crystal; space group; method; remark; result
cubic perovskite strontium metasilicate; -; r2SCAN; -; "hole mass in the heaviest direction 1.58 mₑ; holes' distance to the next band at their edge 0.00 eV; electrons' least distance to the next band, among the states near their edge 2.62 eV; holes' least distance to the next band, among the states near their edge 0.00 eV"
Sr3PbS4; Pm-3m; r2SCAN; -; "hole mass in the heaviest direction 0.21 mₑ; holes' distance to the next band at their edge 1.43 eV; electrons' least distance to the next band, among the states near their edge 0.00 eV; holes' least distance to the next band, among the states near their edge 1.32 eV"
Ag₂SeO₄ (silver selenate); P31m; r2SCAN; or more; hole mass in the heaviest direction 50 mₑ
LiZnF₃; R3c; r2SCAN; -; "hole mass in the heaviest direction 3.43 mₑ; density-of-states mass of the holes 14.39 mₑ; holes' distance to the next band at their edge 0.00 eV; holes' least distance to the next band, among the states near their edge 0.00 eV"